Calculated properties

Fe-Pt-Pd-Ni compound Fe4PtPdNi2 (space group #65), external pressure of 5 GPa by DFT-HSE06 => DOS within ~0.2 eV of E_F 0.417 states/eV per atom, spin polarization near E_F -55.43 %, maximum spin magnetic moment on a single atom 3.281 μ_B
iron nickel telluride (FeNiTe) (space group #164) by r2SCAN+rVV10 => DOS within ~0.2 eV of E_F 0.576 states/eV per atom, spin polarization near E_F -6.34 %, maximum spin magnetic moment on a single atom 2.906 μ_B
Ga4N2PAs (space group #8), shear strain of +1.12% between the [010] and [100] directions by DFT-PBEsol => DOS within ~0.2 eV of E_F 0.114 states/eV per atom, E_strain 0.296 meV atom⁻¹, shear stress 0.534 GPa
Cd-Ir-Au-In compound Cd4IrAuIn2 (space group #187) by mBEEF => DOS within ~0.2 eV of E_F 0.243 states/eV per atom
RuNiCu (space group Imm2), at 2.5 GPa by rev-vdW-DF2 => DOS within ~0.2 eV of E_F 1.526 states/eV per atom, average v_F 2.037 10⁵ m/s
YNi3Al2 (space group Cmmm) by BLYP => DOS within ~0.2 eV of E_F 0.755 states/eV per atom
Ti-Ta-Cu compound Ti2TaCu3 (space group #65) by DFT-PBEsol => DOS within ~0.2 eV of E_F 0.901 states/eV per atom
ZnAsP (space group #5) by DFT-PBEsol (remark: doubtful) => DOS within ~0.2 eV of E_F 0.222 states/eV per atom
zirconium antimonide (ZrSb) (space group #198) by DFT-PBEsol => DOS within ~0.2 eV of E_F 0.414 states/eV per atom, VRH shear modulus G 66.61 GPa, isotropic Young's modulus in the Voigt–Reuss–Hill (VRH) scheme 167.7 GPa, C11 231.8 GPa, C12 57.79 GPa, C44 55.66 GPa
CeSn (space group Pm-3m) by PBEsol+SOC => DOS within ~0.2 eV of E_F 3.883 states/eV per atom, maximum spin magnetic moment on a single atom 0.876 μ_B, magnitude of the largest atomic orbital magnetic moment 0.521 μ_B, structural energy difference relative to the I41/amd form 72.18 meV atom⁻¹
Ta-Pd-Al compound TaPd6Al (space group #123), uniaxially strained by +2% along [001], zero transverse strain by SG4 => DOS within ~0.2 eV of E_F 0.118 states/eV per atom, E_strain 5.321 meV atom⁻¹, uniaxial tensile stress (negative in compression) 5.819 GPa
Co-Ru-Ni-Al compound Co2RuNi2Al5 (space group #99), -1.5% [001] uniaxial strain by N12 => DOS within ~0.2 eV of E_F 0.467 states/eV per atom, spin polarization near E_F 6.03 %, maximum spin magnetic moment on a single atom 0.276 μ_B, E_strain 1.279 meV atom⁻¹, uniaxial tensile stress (negative in compression) -3.664 GPa